Computed values

We ran LAK on r2SCAN geometries on an O atom (neighbours Ga at 1.84 Å (which has 4 O), Ga at 1.87 Å (5 O), In at 2.09 Å (5 O); 2.75 Å from the defect) at an O vacancy holding one H (charge +1; as H on metal; the missing O was bonded to 1 In, 1 Ga and 1 Zn; nearest metals Ga at 2.0 Å, In at 2.3 Å, Zn at 2.5 Å, Ga at 2.8 Å and Ga at 3.2 Å) in amorphous InGaZnO4 (remark: such values missed their lab check; a learned potential made the glass) and found that its C_Q (e²qQ/h) of ¹⁷O is 5.61 MHz and its asymmetry parameter of the nuclear quadrupole interaction is 0.36.